DFT results

reaction AlBr2(g) → AlBr(g) + Br(g)
functional: ωB97M-V//ωB97X-D3(BJ)
remark: not checked against measurements
bond dissociation energy at 0 K: 2.13 eV

gas-phase dissociation InBr3(NHMe2) → InBr3 + HNMe2
functional: ωB97M-V//ωB97X-D3(BJ)
remark: not checked against measurements
bond dissociation energy at 0 K: 1.44 eV

gas-phase dissociation GeH3(tBu) → GeH2(tBu) + H
functional: PBE0-D3(BJ)//ωB97X-D3(BJ)
remark: not checked against measurements
bond dissociation energy at 0 K: 3.45 eV

gas-phase dissociation Si(SiMe3)Cl2 → SiCl2 + SiMe3
functional: CCSD(T)//ωB97X-D3(BJ)
remark: not checked against measurements
bond dissociation energy at 0 K: 1.76 eV

the gas-phase dissociation SeHBr → SeBr + H
functional: r²SCAN-D4//ωB97X-D3(BJ)
remark: not checked against measurements
bond dissociation energy at 0 K: 2.91 eV

the gas-phase dissociation GaH3(NMe3) → GaH3 + NMe3
functional: PBE0-D3(BJ)//ωB97X-D3(BJ)
remark: not checked against measurements
bond dissociation energy at 0 K: 1.05 eV

gas-phase dissociation PhNO2 → C6H4NO2 (SMILES O=[N+]([O-])c1[c]cccc1) + H, parent molecule: nitrobenzene
functional: B2GP-PLYP-D3(BJ)//ωB97X-D3(BJ)
remark: not checked against measurements
bond dissociation energy at 0 K: 4.91 eV

gas-phase dissociation AlCl2(Me-amd) → AlCl2 + Me-amd, Me-amd: N,N'-dimethylacetamidinato
functional: r²SCAN-D4//ωB97X-D3(BJ)
remark: not checked against measurements
bond dissociation energy at 0 K: 5.05 eV

reaction HCS(g) → CS(g) + H(g)
functional: r²SCAN-D4//ωB97X-D3(BJ)
remark: not checked against measurements
bond dissociation energy at 0 K: 2.41 eV

reaction AlCl(OH)2(g) → Al(OH)2(g) + Cl(g)
functional: B2GP-PLYP-D3(BJ)//ωB97X-D3(BJ)
remark: not checked against measurements
bond dissociation energy at 0 K: 5.05 eV

the gas-phase dissociation OsMe4 → OsMe3 + CH3
functional: r²SCAN-D4//ωB97X-D3(BJ)
remark: not checked against measurements
bond dissociation energy at 0 K: 2.89 eV

reaction CHF2(g) → CF2(g) + H(g)
functional: B2GP-PLYP-D3(BJ)//ωB97X-D3(BJ)
remark: not checked against measurements
bond dissociation energy at 0 K: 2.77 eV

the gas-phase dissociation SiMe2(NH2)2 → SiMe(NH2)2 + CH3
functional: ωB97M-V//ωB97X-D3(BJ)
remark: not checked against measurements
bond dissociation energy at 0 K: 4.04 eV

reaction Ti(SiH3)Cl3(g) → Ti(SiH3)Cl2(g) + Cl(g)
functional: B2GP-PLYP-D3(BJ)//ωB97X-D3(BJ)
remark: not checked against measurements
bond dissociation energy at 0 K: 4.45 eV

the gas-phase dissociation GeH3(OH) → GeH3 + OH
functional: r²SCAN-D4//ωB97X-D3(BJ)
remark: not checked against measurements
bond dissociation energy at 0 K: 4.06 eV

gas-phase dissociation MoCl(PMe3) → Mo(PMe3) + Cl
functional: ωB97M-V//ωB97X-D3(BJ)
remark: not checked against measurements; a ground state's spin is unsure
bond dissociation energy at 0 K: 5.05 eV

gas-phase dissociation HfCl4(py) → HfCl3(py) + Cl, py: pyridine
functional: r²SCAN-D4//ωB97X-D3(BJ)
remark: not checked against measurements
bond dissociation energy at 0 K: 4.51 eV

gas-phase dissociation RuCp(allyl)(CO) → RuCp(CO) + allyl
functional: B2GP-PLYP-D3(BJ)//ωB97X-D3(BJ)
remark: not checked against measurements
bond dissociation energy at 0 K: 3.96 eV

gas-phase dissociation Bi(OtBu) → Bi + OtBu
functional: r²SCAN-D4//ωB97X-D3(BJ)
remark: not checked against measurements
bond dissociation energy at 0 K: 2.23 eV

the gas-phase dissociation BH2(NH2) → BH2 + NH2
functional: B2GP-PLYP-D3(BJ)//ωB97X-D3(BJ)
remark: not checked against measurements
bond dissociation energy at 0 K: 5.96 eV

reaction AsS2(g) → AsS(g) + S(g)
functional: B2GP-PLYP-D3(BJ)//ωB97X-D3(BJ)
remark: not checked against measurements
bond dissociation energy at 0 K: 2.59 eV

loss of CO from AlH3(CO) to give AlH3 in the gas phase
functional: B2GP-PLYP-D3(BJ)//ωB97X-D3(BJ)
remark: not checked against measurements
bond dissociation energy at 0 K: 0.42 eV

reaction RhH(PF3)(g) → Rh(PF3)(g) + H(g)
functional: B2GP-PLYP-D3(BJ)//ωB97X-D3(BJ)
remark: not checked against measurements
bond dissociation energy at 0 K: 2.72 eV

loss of NH3 from SiCl(NH3) to give SiCl in the gas phase
functional: PBE0-D3(BJ)//ωB97X-D3(BJ)
remark: not checked against measurements
bond dissociation energy at 0 K: 0.96 eV